DFT-r2SCAN run on SiC (P4_2/mnm, tetragonal) finished: lattice constant a = 5.287 Å, length of lattice vector c = 3.075 Å, density = 3.098 g/cc, average nearest-neighbor distance ⟨dNN⟩ = 1.859 Å, minimum first-shell distance around Si = 1.859 Å, maximum distance from Si to its first-shell neighbors = 1.906 Å [experiment: SiC (6H, P63mc): density 3.22 g/cm³ (ceramic, hot pressed, 92% 6H with minor other polytypes, minimal porosity)]
HISS+SOC run on SnTeS4 (C2/m) finished: calculated VBM–CBM gap = 1.5 eV
DFT-r2SCAN run on Nb2MoPt (P4/mmm, tetragonal) finished: volume per atom = 17 Å3/atom
MS-PBEl run on Ta2NbSi (Ama2, orthorhombic) finished: N(E) within ~0.2 eV of EF = 1.063 states/eV per atom
DFT-PBEsol run on K3NaZn2Se4 (Cm, monoclinic) (remark: without LO-TO splitting) finished: maximum zone-center phonon frequency (no LO-TO splitting) = 228 cm-1
rSCAN run on RuZn3 (Pmmm, orthorhombic) finished: calculated VBM–CBM gap = 0.0 eV
PET-MAD-S 1.6 (machine-learned potential) run on TaNbVSi6 (P2) finished: lowest q = 0 optical phonon frequency ν_opt (minus sign if imaginary) = 151.3 cm-1
DFT-HSE06 run on Sn4CdTe5 (I4/m, tetragonal) finished: calculated VBM–CBM gap = 0.0 eV